Computed values

- V2Mn3Al (P4/mmm): SOGGA (remark: doubtful) magnetization M 0.39 Bohr magnetons per atom
- tetragonal MnK2I5Cl (I4mm): N12 magnetization M 0.33 Bohr magnetons per atom
- orthorhombic trimanganese silicide (Pmmn), (100) slab, 4.1-Å-thick slab: r2SCAN magnetization M 2.22 Bohr magnetons per atom
- NiCoFe, (001)-oriented film, roughly 11 angstroms thick, using the ordered phase's crystallographic axes, outermost iron atoms replaced by manganese: PBEsol magnetization M 1.75 Bohr magnetons per atom
- tetragonal SnCrO4 (I-4m2): r2SCAN magnetization M 0.33 Bohr magnetons per atom
- Sc2TiMnSi2 (P-4m2), (001) surface, 21.1 Å film: r2SCAN (remark: doubtful) magnetization M 0.23 Bohr magnetons per atom
- Zr2Sn2FeCo (P4212): mBEEF magnetization M 0.27 Bohr magnetons per atom
- CaMnF6 (C2/m): LDA magnetization M 0.38 Bohr magnetons per atom
- tetragonal TiTa2O6 (P42/mnm), (001) slab, 4.4-Å-thick slab: r2SCAN magnetization M 0.00 Bohr magnetons per atom
- cubic manganese diantimonide (Pa-3), (111) slab, 11.2-Å-thick slab: r2SCAN magnetization M 1.11 Bohr magnetons per atom
- tetragonal MoFr2OCl5 (I4mm), (100) slab, 10.9-Å-thick slab: HSE06 magnetization M 0.11 Bohr magnetons per atom
- tetragonal FeHf4 (I4/m): LDA magnetization M 0.04 Bohr magnetons per atom
- tetragonal CdMn2Ti (P4/mmm): r2SCAN-L (remark: doubtful) magnetization M 0.98 Bohr magnetons per atom
- orthorhombic VZnO3 (Pnma), (001) slab, 7.5-Å-thick slab: PBEsol magnetization M 0.20 Bohr magnetons per atom
- tetragonal GaCoMn (I4mm): r2SCAN magnetization M 1.67 Bohr magnetons per atom
- monoclinic AlMnAg2S4 (C2): HSE06 magnetization M 0.50 Bohr magnetons per atom